Computed values

When H3Si-OCH3 is calculated with CCSD(T) at the basis limit, the Si–O bond dissociation energy is 4.814 eV, the ΔE for the reaction with one F atom is -1.716 eV and the energy change on reaction with one CF radical is -3.356 eV.